compound  system  functional  remark  shortest bond length Rh-Rh [Å]  longest bond length Rh-Rh [Å]  bond length Rh-Cl (to the adsorbate) [Å]
clean (111) surface of rhodium  surface Rh atom (bonded to 9 Rh, and to Cl of the adsorbate; level with the adsorbate-free surface's top heavy atom; one of 3 alike) beside intact adsorbed SiCl4, adsorbed at an areal density of 1.01/nm²  r2SCAN+rVV10  at best metastable, as a reacted form is lower  2.67  2.72  2.77